Hartree-Fock run on Hf₂PbSrO₆ (Amm2, no. 38), Au_Pb, sublattice concentration 1/4 finished: total spin moment m_s of the cell = 1 Bohr magnetons, largest on-site spin moment = 0.764 Bohr magnetons
r2SCAN+D3(BJ)-ATM run on VTi₂HfO₈ (Cm, no. 8), S_O (site 2 of 8), sublattice concentration 1/32 finished: total spin moment m_s of the cell = 4 Bohr magnetons, largest on-site spin moment = 0.807 Bohr magnetons
optB88-vdW run on SnGeSi₂O₈ (P2, no. 3), Bi_Sn, sublattice concentration 1/4 finished: total spin moment m_s of the cell = 0.999 Bohr magnetons, largest on-site spin moment = 0.242 Bohr magnetons
optB86b-vdW run on 15R-SiC (R3m), W substituting for Si (site 4 of 5), 1 in 35 finished: total spin moment m_s of the cell = 2.002 Bohr magnetons, largest on-site spin moment = 1.325 Bohr magnetons
r²SCAN run on Ba₆S₅Te (C2/m, no. 12), V_S⁰ (site 3 of 3), 36-site supercell (remark: doubtful: the moment doesn't fit the electron count, so bands are partly filled on this k-mesh) finished: total spin moment m_s of the cell = 0.946 Bohr magnetons, largest on-site spin moment = 0.030 Bohr magnetons
r²SCAN run on Al₄In₃ScN₈ (P3m1, no. 156), Cd_Al (site 2 of 4), with 25% cadmium (remark: doubtful: the moment doesn't fit the electron count, so bands are partly filled on this k-mesh) finished: total spin moment m_s of the cell = 0.900 Bohr magnetons, largest on-site spin moment = 0.611 Bohr magnetons
SCAN+rVV10 run on Al₅GaN₆ (Amm2, no. 38), V_N⁰ (site 2 of 6), 48-site supercell finished: total spin moment m_s of the cell = 0.999 Bohr magnetons, largest on-site spin moment = 0.073 Bohr magnetons
PBEsol run on orthorhombic LaYO3 (Pnma), H substituting for O (4-fold site), 1 in 24 finished: total spin moment m_s of the cell = 1 Bohr magnetons, largest on-site spin moment = 0.081 Bohr magnetons
PBEsol run on Bi₃AsS₆ (Cmc2₁, no. 36), Sb_S (next to 1 As and 3 Bi), sublattice concentration 1/24 (remark: doubtful) finished: total spin moment m_s of the cell = 0.233 Bohr magnetons, largest on-site spin moment = 0.048 Bohr magnetons
PBEsol run on CuGaSiO4 (I212121), Sb substituting for Si, 1 in 4 finished: total spin moment m_s of the cell = 1 Bohr magnetons, largest on-site spin moment = 0.328 Bohr magnetons
r2SCANh run on Fe₂ZrBa₃O₉ (P3̄m1, no. 164), Ca_Ba (site 2 of 2), sublattice concentration 1/9 finished: total spin moment m_s of the cell = 24 Bohr magnetons
PBEsol run on YScN2 (R3m), neutral N interstitial, 48-atom cell (remark: doubtful: it relaxed to a cell whose proportions differ from the given one's by over 8%) finished: total spin moment m_s of the cell = 1 Bohr magnetons, largest on-site spin moment = 0.136 Bohr magnetons
PBEsol run on scheelite-type zirconium germanate, Co_Zr, with 10% cobalt finished: total spin moment m_s of the cell = 5 Bohr magnetons, largest on-site spin moment = 3.070 Bohr magnetons
PBEsol run on Ga₂GeO₅ (Pnnm, no. 58), C_Ga (5-fold site), sublattice concentration 1/8 (remark: doubtful) finished: total spin moment m_s of the cell = 0.500 Bohr magnetons, largest on-site spin moment = 0.084 Bohr magnetons
r²SCAN run on Mn₂CaNAs (Cmcm, no. 63), V_As⁰, 30-site supercell finished: total spin moment m_s of the cell = 1 Bohr magnetons, largest on-site spin moment = 3.467 Bohr magnetons
PBEsol run on MgLi₂GeTe₄ (I4̄, no. 82), I_Te, sublattice concentration 1/16 (remark: doubtful) finished: total spin moment m_s of the cell = 0.078 Bohr magnetons, largest on-site spin moment = 0.014 Bohr magnetons